Within PBE, 6H-SiC (starting from the P63mc structure) (remark: doubtful: it includes the strain energy of another functional's geometry) is found to have a total energy with respect to the P3m1 structure of -0.33 meV/atom.